formula, space group, method, calculated energy gap [eV]
PuNaKCl6, No. 8, DFT-HSE06, 3.20